[r2SCAN+rVV10] monoclinic ordered Sn0.5Ge0.5S (No. 8), (010)-oriented surface, 7.9 Å film: electron affinity = 3.80 eV